Simulation summary

ωB97M-V/SMD//B3LYP-D4 gives the third transition state in the aqueous oxidation of the Ga-As bond of Ga(OH)2(H2O)-AsH2 (a cluster model of GaAs) by HO2⁻ (3 further explicit waters, etchant at 1 mol/L, multistep oxidation; at this point: Ga-As breaks and 2 H transfers) a Ga-As Wiberg bond order (bond to the leaving group) of 0.55, an intrinsic atomic orbital charge on the central Ga of 1.14 e and an intrinsic atomic orbital charge on the leaving As of 0.77 e.
DD-PBE0 predicts that F on O's site in amorphous In-Ga oxide (In:Ga = 2:1) (remark: a learned potential made the glass; not checked against measurements; the sites that gave a value needn't be typical) has a standard deviation over sites of the reaction energy of filling the O vacancy (from ½F2, charge 0 when empty and +1 when filled, Fermi level at the conduction band minimum) of 0.24 eV and a standard deviation over sites of the reaction energy of filling the O vacancy (from ½F2, charge +2 when empty and +1 when filled, Fermi level at the conduction band minimum) of 0.41 eV.
CCSD(T)//ωB97X-D3(BJ) predicts that the gas-phase dissociation AlMe2(AsH3) → AlMe(AsH3) + CH3 (remark: not checked against measurements) has a bond dissociation energy at 0 K of 2.04 eV.
HSE06 hybrid DFT gives interstitial O in amorphous In-Ga-Zn oxide (In:Ga:Zn = 4:2:3) (at a site where it rests at charge 0 as a peroxide ion, with O bonded to Ga at 1.96 Å, Zn at 2.07 Å, and O bonded to Zn at 2.19 Å, In at 2.29 Å, In at 2.37 Å) (remark: a learned potential made the glass; not checked against measurements, and a related check on crystals missed; a single hole may be bound too weakly; one site in one model) an effective correlation energy U of -1.36 eV.
BEEF-vdW on rev-vdW-DF2 geometries predicts that an ordered monolayer of the thiol C10H5F17S (R-SH → RS* + H*, R = 1H,1H,2H,2H-perfluorodecyl, H* on a surface anion) on bare (101)-oriented anatase TiO2 substrate (2.58 molecules per nm², 1 per cell) (remark: not checked against measurements; protons moved, so the layer isn't quite the equation's product) has a reaction energy per molecule (from the uncoated surface and the gas, negative if favourable) of -1.44 eV.
RPBE + harmonic transition-state theory on rescaled r2SCAN geometries and vibrations predicts that F_i diffusion in nickel monoaluminide (NiAl) [No. 221] (under 1 bar each of HF and H2, as if the solution stayed dilute and no compound formed) (remark: not checked against measurements) has a log10 of the permeability in atoms/(m s) (100 °C) of -27.0, a log10 of the permeability in atoms/(m s) (400 °C) of -7.0 and a log10 of the permeability in atoms/(m s) (800 °C) of 2.4.
B2GP-PLYP-D3(BJ)//ωB97X-D3(BJ) predicts that the gas-phase dissociative electron attachment e⁻ + Rh(Me-amd) → Rh⁻ + Me-amd (Me-amd: N,N'-dimethylacetamidinato) (remark: not checked against measurements; a ground state's spin is unsure; spin-contaminated; an atom's spin-orbit lowering may be too small) has a thermochemical threshold energy at 0 K of 2.01 eV.
LAK on r2SCAN geometries predicts that heavily doped SiGe (F-43m) with 3.12% substitution of Ge by Sb ([Sb] = 7.3×10²⁰ cm⁻³) (ordered alloy, periodic array of neutral dopants, at the undoped r2SCAN lattice, no spin-orbit coupling) (remark: the same calculation in HSE06 missed its lab check) has a Fermi level above the valence band edge of 1.317 eV, an optical effective mass of the electrons of 0.378 m_e and a unscreened plasma energy of 1.63 eV.
r2SCAN meta-GGA gives Sc on Mg's site in MgO [Fm-3m] a distance from the Sc atom to its nearest neighbour, O (charge +1) of 2.11 Å and a displacement of the Sc atom from the lattice site (charge +1) of 0.01 Å.
GGA-PBEsol predicts that Zn_2 on single-layer WSe2 (lowest form found, unreacted with the surface) (remark: the same calculation in r2SCAN+rVV10 missed its lab check) has a binding energy per atom against isolated adatoms (positive if bound) of 0.12 eV, an energy to detach one atom as an isolated adatom of 0.25 eV, an energy per atom relative to the bulk metal of 1.32 eV and a binding energy per atom against free atoms (positive if bound) of 0.27 eV.
HISS predicts that interstitial O in amorphous In-Ga-Zn oxide (In:Ga:Zn = 4:1:1) (at a site where it rests at charge 0 as a peroxide ion, with O bonded to Zn at 2.04 Å, In at 2.20 Å, In at 2.46 Å, and O bonded to In at 2.10 Å, In at 2.35 Å) (remark: a learned potential made the glass; not checked against measurements, and a related check on crystals missed; a single hole may be bound too weakly; one site in one model) has an effective correlation energy U of -1.02 eV.
PBEsol + Boltzmann transport with a constant mean free path gives γ′-Cu3Al (r2SCAN structure, axes a < c < b) (remark: the same calculation in r2SCAN missed its lab check) an ordinary weak-field Hall coefficient at 295 K (negative if electron-like) (field along a) of 0.576 ×10⁻¹⁰ m³/C, an ordinary weak-field Hall coefficient at 295 K (negative if electron-like) (field along b) of 0.453 ×10⁻¹⁰ m³/C, an ordinary weak-field Hall coefficient at 295 K (negative if electron-like) (field along c) of 0.416 ×10⁻¹⁰ m³/C and an ordinary weak-field Hall coefficient at 295 K (negative if electron-like) (averaged over directions) of 0.482 ×10⁻¹⁰ m³/C.
rev-vdW-DF2 predicts that the band of the N-C stretch of CH3 bonded to N (mixed with the C-C stretch of CH3 bonded to C; the lower in wavenumber of 2 such; one mode per cell) at the reacting site after the step N-H* + Hf(NEtMe)4 → N-Hf(NEtMe)3* + HNEtMe on α-cristobalite SiO2(101) surface with 4.9 NH2/nm² (1.6 nm² cell) (remark: not checked against measurements; one of several forms of this termination; the product may have lower forms) has an infrared intensity (per cell, field normal to the surface) of 1.1 km/mol.
r2SCAN+rVV10 gives the reaction O-H* + MoOCl4 → O-MoOCl3* + HCl at a full inhibitor layer of acetic acid (bound by AcOH + OH* → C2H3O2* + H2O; 5.4 per nm²), less one molecule per cell, on amorphous Al2O3 with 7.2 OH per nm² (1.11 nm² cell) (remark: not checked against measurements; a surface atom is drawn up, over an unknown barrier; one patch of a glass that a learned potential made; the reference layer relaxed to a lower form; the slab has a lower form) a reaction energy (from the separated reactants to the adsorbed products) of 0.40 eV and a reaction energy (from the separated reactants to the separated products) of 0.63 eV.
PBEsol ΔSCF on r2SCAN+rVV10 geometries gives a surface Hf atom (bonded to 6 O, and to Co of the adsorbate; 1.6 Å below the adsorbate-free surface's top heavy atom) beside intact adsorbed CoCp(CO)2 on hydroxylated monoclinic HfO2 (-111) facet with 2.3 terminal OH and 2.3 μ-OH groups per nm² (coverage 0.76 per nm²) (remark: its lab check passed, but had no case like this; a bond of the surface opens; less sure, as electrons probably drifted into a level that the hole pulls down; less sure for a transition metal in a compound) a core-level Hf 4f7/2 binding-energy shift (relative to the substrate's own line) of 0.06 eV.
transition-state theory on r2SCAN+rVV10 gives the reaction B-O + HCl → B-Cl + H-O of one molecule with one B-O bond in borophosphosilicate glass with three B and two P to 14 Si (modelled as Si28B6P4O75) (at one 1.38 Å bond picked as typical, with the attacked B bonded to 3 O, and the leaving O to 1 B and 1 P at an angle of 142° to the bond) (remark: not checked against measurements; the glass is a bond-switching model; no tunnelling or back reaction) a log10 of the prefactor in s⁻¹ (including the zero-point term, 25 °C) of 12.7, a log10 of the rate constant in s⁻¹ (once the molecule is beside the bond, 400 °C) of 0.3, a log10 of the rate per bond in s⁻¹ (in equilibrium with the gas at 1 bar, 400 °C) of -5.7, a log10 of the prefactor in s⁻¹ (including the zero-point term, 400 °C) of 12.4, a log10 of the rate constant in s⁻¹ (once the molecule is beside the bond, 900 °C) of 5.3 and a log10 of the rate per bond in s⁻¹ (in equilibrium with the gas at 1 bar, 900 °C) of -0.9.